Calculated properties

## Y3ScGa4O12 (space group No. 6)
HSE06 hybrid DFT results
calculated density: 6.064 g/cm3
avg. NN distance r_NN: 2.015 Å
lattice parameter a: 5.190 Å
unit cell dimension b: 7.530 Å
lattice parameter c: 5.483 Å
conventional unit-cell parameter β: 90.19 degrees

## Sn3Cd3S2Te4 (space group No. 6)
DFT (PBEsol) results
calculated density: 6.456 g/cm3
avg. NN distance r_NN: 2.781 Å
lattice parameter a: 7.389 Å
unit cell dimension b: 4.216 Å
lattice parameter c: 10.47 Å
conventional unit-cell parameter β: 91.94 degrees

## MnPt6Ni (space group No. 123)
DFT (PBEsol) results
calculated density: 18.75 g/cm3
avg. NN distance r_NN: 2.713 Å
lattice parameter a: 3.843 Å
lattice parameter c: 7.702 Å
average distance from the Mn site to its 12 nearest neighbors: 2.725 Å

## RuNi3Cu4 (space group No. 35)
r2SCAN meta-GGA results
calculated density: 9.604 g/cm3
avg. NN distance r_NN: 2.486 Å
lattice parameter a: 5.095 Å
unit cell dimension b: 7.063 Å
lattice parameter c: 5.106 Å
average distance from the Ru site to its 12 nearest neighbors: 2.541 Å

## ZrFeCo (space group No. 74)
r2SCAN meta-GGA results
calculated density: 7.915 g/cm3
avg. NN distance r_NN: 2.588 Å
lattice parameter a: 4.901 Å
unit cell dimension b: 5.123 Å
lattice parameter c: 6.885 Å
average distance from the Zr site to its 16 nearest neighbors: 2.943 Å

## Zr2MnCu (space group Immm)
r2SCAN meta-GGA results
calculated density: 7.518 g/cm3
avg. NN distance r_NN: 2.760 Å
lattice parameter a: 6.400 Å
unit cell dimension b: 6.447 Å
lattice parameter c: 12.89 Å

## A15 Mo3Si (space group No. 223), under uniaxial strain of -4.5% in the [001] direction
r2SCAN meta-GGA results
calculated density: 9.191 g/cm3
avg. NN distance r_NN: 2.478 Å
shortest Mo–neighbor distance in the first coordination shell: 2.335 Å
maximum distance from Mo to its first-shell neighbors: 2.999 Å
mean ε_trans: 1.109 %
experiment: unstrained Mo3Si (A15, Pm-3n): density 8.97 g/cm³ (X-ray)

## Hf2AlO5 (space group No. 63)
r2SCAN meta-GGA results
calculated density: 7.912 g/cm3
avg. NN distance r_NN: 1.942 Å
lattice parameter a: 3.820 Å
unit cell dimension b: 10.51 Å
lattice parameter c: 9.698 Å
average distance from the Hf site to its 6 nearest neighbors: 2.138 Å

## MnNiGe (space group No. 194)
DFT (PBEsol) results
calculated density: 8.602 g/cm3
avg. NN distance r_NN: 2.404 Å
lattice parameter a: 4.011 Å
lattice parameter c: 5.162 Å
average distance from the Ni site to its 11 nearest neighbors: 2.547 Å
experiment: a = 4.066, c = 5.392 Å (Ni2In type)

## Ag3Cu2NiSb2 (space group No. 160)
r2SCAN meta-GGA results
calculated density: 9.265 g/cm3
avg. NN distance r_NN: 2.693 Å
lattice parameter a: 4.497 Å
lattice parameter c: 23.11 Å
mean distance between the Sb site and its first-shell neighbors: 2.941 Å

## Lu5Ru4In (space group No. 123)
r2SCAN meta-GGA results
calculated density: 11.84 g/cm3
avg. NN distance r_NN: 2.883 Å
lattice parameter a: 3.347 Å
lattice parameter c: 17.45 Å
mean distance between the Lu site and its first-shell neighbors: 3.032 Å

## Ti5TeS3 (space group Cm)
r2SCAN meta-GGA results
calculated density: 4.871 g/cm3
avg. NN distance r_NN: 2.494 Å
lattice parameter a: 13.47 Å
unit cell dimension b: 3.442 Å
lattice parameter c: 9.257 Å
conventional unit-cell parameter β: 132.6 degrees

## La2ZnSb4 (space group P-4m2)
r2SCAN meta-GGA results
calculated density: 6.812 g/cm3
avg. NN distance r_NN: 2.983 Å
lattice parameter a: 4.415 Å
lattice parameter c: 10.38 Å
average distance from the La site to its 10 nearest neighbors: 3.366 Å

## ScHf2NbO8 (space group No. 119)
HSE06 hybrid DFT results
calculated density: 6.741 g/cm3
avg. NN distance r_NN: 1.918 Å
lattice parameter a: 6.792 Å
lattice parameter c: 6.651 Å
average distance from the Sc site to its 4 nearest neighbors: 1.953 Å

## ordered Cd0.6Mg0.4S0.6Te0.4 (space group No. 119)
DFT (PBEsol) results
calculated density: 4.437 g/cm3
avg. NN distance r_NN: 2.572 Å
lattice parameter a: 4.301 Å
lattice parameter c: 29.83 Å
average distance from the Mg site to its 4 nearest neighbors: 2.618 Å

## CaAgBi (space group No. 129)
r2SCAN meta-GGA results
calculated density: 7.345 g/cm3
avg. NN distance r_NN: 3.091 Å
lattice parameter a: 4.649 Å
lattice parameter c: 7.467 Å
average distance from the Ag site to its 12 nearest neighbors: 3.184 Å